half-Heusler ErPtBi, (100) slab, outermost layer a half layer of Pt, subsurface ErBi
functional: DFT (r2SCAN)
surface energy σ: 1.15 J m-2

orthorhombic Pr₃NS₃ (Pnma, No. 62), (100) slab, outermost layer S, subsurface Pr
functional: DFT (r2SCAN)
surface energy σ: 0.48 J m-2